First-principles data

According to r2SCAN, LaCu2Sn2 in P4/nmm has a bulk elastic modulus of 83 GPa.